{"compound": "C dangling bond (backed by three Si, a C adatom on the hollow site) near the interface of SiO2 on the polar faces of 4H-SiC (model 4)", "system": "0.5 Å into the amorphous SiO2 from interface 1, the Si face, (0001), of 4H-SiC against SiO2, total charge 0, reaction: C• + H2 → C-H + H", "method": "r²SCAN + transition-state theory with a kT/h prefactor", "remark": "one path at one site in one model; the released atom ends up bonded, not free; the same calculation in HSE06 missed its lab check", "common logarithm of the forward rate coefficient in s⁻¹, with zero-point correction, at 125 °C": 8.5, "common logarithm of the forward rate coefficient in s⁻¹, with zero-point correction, at 400 °C": 10.5, "log10 kr (s⁻¹, ZPE-corrected, T = 125 °C)": -17.7, "log10 kr (s⁻¹, ZPE-corrected, T = 400 °C)": -4.9}